Simulation summary

transition-state theory on r²SCAN+rVV10 with RPBE's prefactor gives an isolated Sn adatom at a close-packed step edge of Ni(100) (remark: this method missed its lab check on barriers) a downhill hop rate across the step edge, per path, 25 °C of 0.00014 s⁻¹, a downhill hop rate across the step edge, per path, 100 °C of 0.25 s⁻¹, a downhill hop rate across the step edge, per path, 250 °C of 1200 s⁻¹ and a downhill hop rate across the step edge, per path, 400 °C of 140000 s⁻¹.

transition-state theory on r²SCAN+rVV10 predicts that a single Bi adatom at a triangular-microfacet step edge (B step) on the (111) face of Au (remark: this method missed its lab check on barriers) has a downhill hop rate across the step edge, per path, 25 °C of 39 s⁻¹, a downhill hop rate across the step edge, per path, 100 °C of 5500 s⁻¹, a downhill hop rate across the step edge, per path, 250 °C of 1.5e+06 s⁻¹ and a downhill hop rate across the step edge, per path, 400 °C of 3.5e+07 s⁻¹.

transition-state theory on RPBE with PBEsol's prefactor gives a single Cr adatom at an A step (with a square microfacet) of Rh(111) (remark: the same calculation in r2SCAN+rVV10 missed its lab check on barriers) a downhill hop rate across the step edge, per path, 25 °C of 240000 s⁻¹, a downhill hop rate across the step edge, per path, 100 °C of 6.5e+06 s⁻¹, a downhill hop rate across the step edge, per path, 250 °C of 2.9e+08 s⁻¹ and a downhill hop rate across the step edge, per path, 400 °C of 2.3e+09 s⁻¹.

transition-state theory on PBEsol with r²SCAN+rVV10's prefactor gives a single Bi adatom at a close-packed step of Mo(110) (remark: the same calculation in r2SCAN+rVV10 missed its lab check on barriers) a downhill hop rate across the step edge, per path, 25 °C of 0.011 s⁻¹, a downhill hop rate across the step edge, per path, 100 °C of 7.2 s⁻¹, a downhill hop rate across the step edge, per path, 250 °C of 12000 s⁻¹ and a downhill hop rate across the step edge, per path, 400 °C of 730000 s⁻¹.

transition-state theory on RPBE with PBEsol's prefactor predicts that an isolated Ru adatom at the A-type step (square microfacet) of Ru(0001), with every third edge site occupied by Mn (remark: the same calculation in r2SCAN+rVV10 missed its lab check on barriers; the added element's arrangement is assumed) has a downhill hop rate across the step edge, per path, 25 °C of 0.0027 s⁻¹, a downhill hop rate across the step edge, per path, 100 °C of 2.7 s⁻¹, a downhill hop rate across the step edge, per path, 250 °C of 7200 s⁻¹ and a downhill hop rate across the step edge, per path, 400 °C of 560000 s⁻¹.

transition-state theory on r²SCAN+rVV10 with PBEsol's prefactor gives a single Au adatom at a B step (with a triangular microfacet) of Pt(111) (remark: this method missed its lab check on barriers; the slab's magnetism may be an artefact) a downhill hop rate across the step edge, per path, 25 °C of 1.7e+06 s⁻¹, a downhill hop rate across the step edge, per path, 100 °C of 2.6e+07 s⁻¹, a downhill hop rate across the step edge, per path, 250 °C of 6.1e+08 s⁻¹ and a downhill hop rate across the step edge, per path, 400 °C of 3.5e+09 s⁻¹.

transition-state theory on PBEsol with r²SCAN+rVV10's prefactor gives a single Au adatom at an A step (with a square microfacet) of Ir(111) (remark: the same calculation in r2SCAN+rVV10 missed its lab check on barriers) a downhill hop rate across the step edge, per path, 25 °C of 2.4e+10 s⁻¹.

transition-state theory on PBEsol predicts that a single Ru adatom at an A step (with a square microfacet) of Hf(0001) (remark: the same calculation in r2SCAN+rVV10 missed its lab check on barriers; the prefactor is assumed, and may be tenfold off) has a downhill hop rate across the step edge, per path, 25 °C of 3700 s⁻¹, a downhill hop rate across the step edge, per path, 100 °C of 230000 s⁻¹, a downhill hop rate across the step edge, per path, 250 °C of 2.6e+07 s⁻¹ and a downhill hop rate across the step edge, per path, 400 °C of 3.5e+08 s⁻¹.